Calculated properties

Calculations on Y3RuPt2 [Cmmm, no. 65] with r2SCAN yield an average Y Bader charge of 1.67 e, an average Ru Bader charge of -1.53 e and an average Pt Bader charge of -1.75 e.